Q: What does HSE give for WCuAl (space group Imma)?
A: The K$_0$ is 215 GPa.

Task: estimate the GGA-PBEsol result for AuCu3-type GdSn$_3$ (remark: not the ground state).
Answer: K$_0$ 64 GPa

Task: estimate the MACE-MPA-0 (machine-learned potential) result for Hf$_5$FeAg$_4$ (space group #123).
Answer: K$_0$ 113 GPa

Task: estimate the GGA-PBEsol result for Ba$_5$Sn (space group #123) (at the lattice parameters of Ba$_5$Ga).
Answer: K$_0$ 12 GPa

Task: estimate the SevenNet-0 (machine-learned potential) result for Hg$_2$Zn$_3$Se$_3$Te$_2$ (space group #160).
Answer: K$_0$ 43 GPa

Q: What does PET-OMAD-S (machine-learned potential) give for AlGaN$_2$ (space group #156)?
A: The K$_0$ is 188 GPa.

Task: estimate the r²SCAN result for Rb$_2$ScSbS$_4$ (space group #10).
Answer: K$_0$ 48 GPa

Task: estimate the MACE-MPA-0 (machine-learned potential) result for CaSc$_2$Pt$_3$ (space group #123).
Answer: K$_0$ 92 GPa

Q: What does PET-OMat-S (machine-learned potential) give for Sn$_3$Si$_{13}$ (space group #160)?
A: The K$_0$ is 72 GPa.

Task: estimate the PET-OMAD-S (machine-learned potential) result for YTi$_3$N$_4$ (space group #194).
Answer: K$_0$ 233 GPa

Task: estimate the SevenNet-l3i5 (machine-learned potential) result for CaNi$_3$Si$_2$ (space group #191).
Answer: K$_0$ 127 GPa

Task: estimate the GGA-PBEsol result for Sc$_4$NiPd$_2$Zn (space group #166).
Answer: K$_0$ 112 GPa

Task: estimate the r²SCAN result for MgSn$_2$Sb$_2$ (space group #166).
Answer: K$_0$ 44 GPa

Task: estimate the PET-OMAD-S (machine-learned potential) result for Li$_2$ZnGeSe$_4$ (space group #31).
Answer: K$_0$ 37 GPa

Q: What does GGA-PBEsol give for C15 NbCo2 (space group Fd-3m)?
A: The K$_0$ is 261 GPa.

Q: What does PET-OMat-S (machine-learned potential) give for MnFe2Ni2Ir7 (space group Cmm2)?
A: The K$_0$ is 192 GPa.

Task: estimate the GGA-PBEsol result for ScS (space group P63/mmc).
Answer: K$_0$ 110 GPa

Task: estimate the r²SCAN result for Heusler Co2MnGa (space group Fm-3m).
Answer: K$_0$ 185 GPa

Q: What does MACE-MPA-0 (machine-learned potential) give for CoNi$_3$Cu$_4$ (space group #99)?
A: The K$_0$ is 160 GPa.

Q: What does PET-OMat-S (machine-learned potential) give for Ti$_3$SbTe$_6$ (space group #148)?
A: The K$_0$ is 33 GPa.

Q: What does PET-OMat-S (machine-learned potential) give for PtTeO (space group #123)?
A: The K$_0$ is 124 GPa.

Q: What does SevenNet-l3i5 (machine-learned potential) give for Mn5Pt (space group Pmmm)?
A: The K$_0$ is 250 GPa.

Q: What does GFN1-xTB (tight binding) give for TaW7 (space group Immm)?
A: The K$_0$ is 316 GPa.

Q: What does GGA-PBEsol give for Y$_3$CuO$_6$ (space group #2)?
A: The K$_0$ is 149 GPa.